First-principles data

formula	symmetry	theory	theoretical smallest direct gap [eV]
HfOSe	P4/nmm	PBEsol	0.753